DFT results

## PaOSCl in No. 160
r²SCAN+rVV10 results
electron mass (in the ab plane): 4.5 m_e